Computed values

Formula & System & Theory & Remark & Result \\
\hline
pristine Pt(111) & surface Pt atom (bonded to 9 Pt, and to C and Mo of the adsorbate; 0.1 Å above the adsorbate-free surface's top heavy atom) beside the adsorbed product of the step Mo(CO)6 → Mo(CO)5* + CO*, surface coverage 0.94 nm⁻² & PBEsol ΔSCF on r2SCAN+rVV10 geometries & its lab check passed, but had no case like this; the program warned about the relaxation's electronic state; the product may have lower forms & Pt 4f7/2 XPS peak position on a Fermi-referenced binding-energy scale calibrated with one measured line 71.47 eV; Pt 4f7/2 CLS relative to the substrate component 0.41 eV \\
bare Si(100), with buckled dimers (p(2×2)) & Pt atom (bonded to 4 C, and to Si of the surface) of intact adsorbed Pt(MeCp)Me3, coverage 0.85 per nm² & r2SCAN ΔSCF on r2SCAN+rVV10 geometries & its lab check passed, but had no case like this; partly dissociated, with a bond stretched by over 18%; its calibration, in a metal, may not carry over; at best metastable, as a reacted form is lower; less sure, as electrons probably drifted into a level that the hole pulls down; less sure for a transition metal in a compound & Pt 4f7/2 core ionization energy (relative to the vacuum level of the surface with no adsorbate, calibrated using one experimental peak) 78.56 eV \\